crystal & system & theory & remark & nearest-neighbour Ni_ads–Si_surf distance [angstrom] & nearest-neighbour Cl_ads–Si_surf distance [angstrom] & d$_{max}$(Ni-Cl) within the adsorbate [angstrom] \\
\hline
NiCl$_{2}$ on Ni/Si-terminated NiSi(111) in the presence of preadsorbed silicon (2.6 × 10¹⁴ atoms/cm²) & supercell area of 1.16 nm² & rev-vdW-DF2 & it may split as it lands & 2.24 & 2.19 & 2.47 \\